Ta-terminated TaN(0001) (tungsten carbide structure)/CuAu(101) interface / r2SCAN+rVV10 / W$_{sep}$: 4.43 J/m2 / adhesion work (no more than twice the surface energy of the metal): 2.81 J/m2 / wetting angle θ: 0 ° / interfacial distance: 2.23 angstrom